According to r2SCAN on HSE06 geometries, a defect pair of a F dopant on an O site and a F dopant on an O site in theta-aluminium oxide (charge -1, spin 1/2, on the O site with 3 Al at a mean 1.83 Å and the O site with 3 Al at a mean 1.79 Å, about C1 symmetry, nucleus: O with 3 Al at 1.79 to 1.84 Å, 3.36 Å from the atom with the most spin) has an electric quadrupole interaction constant eQV_zz/h of O-17 of 2.59 MHz and a spin density integrated over the atom's Voronoi cell of 0.035 electrons.

According to r2SCAN on HSE06 geometries, Sc on Hf's site next to Si on Hf's site in monoclinic HfO2 in P21/c (charge -2, spin 1/2, about C1 symmetry, nucleus: O with 3 Hf at 2.06 to 2.15 Å, 2.78 Å from the atom with the most spin) has an electric quadrupole interaction constant eQV_zz/h of O-17 of -0.86 MHz and a spin density integrated over the atom's Voronoi cell of 0.034 electrons.

According to r2SCAN on HSE06 geometries, Ta on Zr's site next to interstitial H in monoclinic ZrO2 in P21/c (charge -1, spin 1/2, about C1 symmetry, nucleus: O with 3 Zr at 2.14 to 2.23 Å and 1 Ta at 2.23 Å, 2.23 Å from the atom with the most spin) has an electric quadrupole interaction constant eQV_zz/h of O-17 of -1.35 MHz and a spin density integrated over the atom's Voronoi cell of 0.031 electrons.

At the r2SCAN on HSE06 geometries level, a defect pair of a Ti dopant on a Ga site and a C dopant on an O site in β-gallia in #12 (charge 0, spin 1/2, on the Ga site with 6 O at a mean 2.00 Å and the O site with 3 Ga at a mean 1.87 Å, about Cs symmetry, nucleus: O with 3 Ga at 1.84 to 1.95 Å, 2.68 Å from the atom with the most spin) (remark: this charge is never the stable one) shows an electric quadrupole interaction constant eQV_zz/h of O-17 of 5.89 MHz and a spin density integrated over the atom's Voronoi cell of 0.051 electrons.

At the r2SCAN on HSE06 geometries level, a defect pair of a B dopant on a Si site and an Al dopant on a Si site in HfSiO4 (hafnium(IV) silicate) in #141 (charge -1, spin 1/2, about Cs symmetry, nucleus: O with 1 Al at 1.73 Å and 2 Hf at 2.04 to 2.15 Å, 2.77 Å from the atom with the most spin, mean of 2 alike) (remark: the sign means little, as η is near 1) shows an electric quadrupole interaction constant eQV_zz/h of O-17 of 0.80 MHz.

At the DD-PBE0 on HSE06 geometries level, a defect pair of a W dopant on a Hf site and a La dopant on a Zr site in ordered Hf0.5Zr0.5O2 in #7 (polar orthorhombic phase, Hf and Zr in alternate (001) planes, charge -3, spin 1, about C1 symmetry, nucleus: O with 1 Hf at 2.02 Å, 1 W at 2.10 Å and 1 La at 2.40 Å, 2.1 Å from the atom with the most spin) (remark: the sign means little, as η is near 1) shows an electric quadrupole interaction constant eQV_zz/h of O-17 of -2.29 MHz.

At the r2SCAN on HSE06 geometries level, a defect pair of a vacancy on the O sublattice and a Ga dopant on a Ge site in argutite (germanium oxide) (charge 0, spin 1/2, about Cs symmetry, nucleus: O with 3 Ge at 1.85 to 1.94 Å, 3.32 Å from the atom with the most spin, mean of 2 alike) (remark: this charge is never the stable one) shows an electric quadrupole interaction constant eQV_zz/h of O-17 of 7.37 MHz and a spin density integrated over the atom's Voronoi cell of 0.026 electrons.

At the r2SCAN on HSE06 geometries level, a Co dopant on a Ti site in anatase (titanium(IV) oxide) (charge -1, spin 2, about Cs symmetry, nucleus: O with 2 Ti at 1.87 to 1.94 Å and 1 Co at 2.02 Å, 2.02 Å from the atom with the most spin) shows an electric quadrupole interaction constant eQV_zz/h of O-17 of -1.87 MHz and a spin density integrated over the atom's Voronoi cell of 0.092 electrons.

According to r2SCAN on HSE06 geometries, a Sc dopant on a Mg site in periclase (magnesium monoxide) (charge 0, spin 1/2, about D4h symmetry, nucleus: O with 5 Mg at 2.02 to 2.11 Å and 1 Sc at 2.21 Å, 2.21 Å from the atom with the most spin, mean of 4 alike) (remark: a mean over unlike nuclei or directions; another electronic state than HSE06's; not a gapped ground state in this method) has an electric quadrupole interaction constant eQV_zz/h of O-17 of 0.07 MHz and a spin density integrated over the atom's Voronoi cell of 0.016 electrons.

According to r2SCAN on HSE06 geometries, a defect pair of a Zr dopant on a Si site and an As dopant on a Si site in low quartz (silicon(IV) oxide) (charge 0, spin 1/2, about C1 symmetry, nucleus: O with 1 Si at 1.63 Å and 1 As at 1.75 Å, 1.75 Å from the atom with the most spin) (remark: this charge is never the stable one) has an electric quadrupole interaction constant eQV_zz/h of O-17 of -7.18 MHz and a spin density integrated over the atom's Voronoi cell of 0.054 electrons.